DFT results

(20-1) monoclinic Cr<sub>3</sub>S<sub>4</sub> surface by DFT-r2SCAN => surface energy 0.51 J/m2
(112) CuZn<sub>5</sub>Zr surface in P4/mmm by DFT-r2SCAN => surface energy 1.45 J/m2
HgCd3Se4 in P-43m, (310) surface by r2SCAN+rVV10 (remark: perhaps lowered by a distortion) => surface energy 0.47 J/m2
(0001) Ni<sub>3</sub>Pt<sub>4</sub> surface in R3, treated as non-magnetic by DFT-r2SCAN => surface energy 1.84 J/m2
(310) CaCd<sub>2</sub>SSe<sub>2</sub> surface in Cmc2<sub>1</sub> by r2SCAN+rVV10 (remark: perhaps lowered by a distortion) => surface energy 0.43 J/m2
AlF3 in Cmcm, (110) surface by DFT-r2SCAN => surface energy 0.69 J/m2
(0001) PtSr<sub>2</sub> surface in R-3m by r2SCAN+rVV10 => surface energy 0.39 J/m2
(10-12) Lu<sub>8</sub>O<sub>24</sub>SbY<sub>7</sub> surface in P-3m1 by DFT-r2SCAN => surface energy 1.50 J/m2
(10-10) Gd<sub>2</sub>Ge<sub>3</sub>Zn<sub>6</sub> surface in P-62m by DFT-r2SCAN => surface energy 1.18 J/m2
(01-12) Ba<sub>5</sub>Cr<sub>5</sub>O<sub>14</sub> surface in P-3m1 by DFT-r2SCAN => surface energy 0.88 J/m2
(11-1) BaCrO<sub>6</sub>Te surface in C2 by DFT-r2SCAN (remark: may be polar) => surface energy 0.64 J/m2
(100) Bi<sub>2</sub>Fe surface in I4/mcm by DFT-r2SCAN => surface energy 0.11 J/m2
Mg5Se4S in Immm, (010) surface by r2SCAN+rVV10 => surface energy 0.53 J/m2
Sr8Zr7RuO24 in P-1, (02-3) surface by DFT-r2SCAN => surface energy 1.36 J/m2
(10-11) Cl<sub>4</sub>Cs<sub>6</sub>O surface in R-3c by r2SCAN+rVV10 => surface energy 0.27 J/m2
(100) Fe<sub>8</sub>O<sub>32</sub>P<sub>7</sub>Ta surface in P1 by r2SCAN+U => surface energy 0.49 J/m2
(10-14) Al<sub>2</sub>BaO<sub>7</sub>Sb<sub>2</sub> surface in R32 by r2SCAN+rVV10 (remark: perhaps lowered by a distortion) => surface energy 1.00 J/m2
(321) TeTh surface in Pm-3m by r2SCAN+rVV10 => surface energy 1.22 J/m2
(210) AlHo<sub>3</sub>N surface in Pm-3m by DFT-r2SCAN => surface energy 1.58 J/m2
(11-21) CaLi<sub>2</sub>Pt<sub>3</sub> surface in P6/mmm by DFT-r2SCAN => surface energy 1.15 J/m2
(110) AgRu<sub>16</sub>Si<sub>15</sub> surface in Fm-3m by DFT-r2SCAN => surface energy 1.78 J/m2
(102) O<sub>3</sub>Pb<sub>2</sub>Sr surface in Pnma by DFT-r2SCAN => surface energy 0.42 J/m2
(11-20) AlLuO<sub>3</sub> surface in P6<sub>3</sub>cm by DFT-r2SCAN => surface energy 1.03 J/m2
(1-11) N<sub>8</sub>Sc<sub>3</sub>Zr<sub>4</sub> surface in P-1 by DFT-r2SCAN => surface energy 1.44 J/m2
Ti2Ga in P63/mmc, (21-30) surface by DFT-r2SCAN => surface energy 2.04 J/m2
(0001) Ba<sub>3</sub>Ir<sub>2</sub>O<sub>9</sub> surface in R-3m by DFT-r2SCAN => surface energy 0.44 J/m2
(10-10) F<sub>6</sub>GeK<sub>2</sub> surface in P6<sub>3</sub>mc by DFT-r2SCAN => surface energy 0.28 J/m2
NaGaGe2O6 in C2/c, (100) surface by r2SCAN+rVV10 => surface energy 1.03 J/m2
(01-3) C<sub>16</sub>Nb<sub>8</sub>Ta<sub>7</sub>Tl surface in P-1 by DFT-r2SCAN => surface energy 1.47 J/m2
AgZn2GaS4 in I-42m, (102) surface by r2SCAN+rVV10 => surface energy 0.64 J/m2
(113) HfMg<sub>3</sub>Rh<sub>4</sub> surface in P4/mmm by DFT-r2SCAN => surface energy 1.95 J/m2
(111) Ba<sub>2</sub>Sn surface in Pnma by r2SCAN+rVV10 => surface energy 0.58 J/m2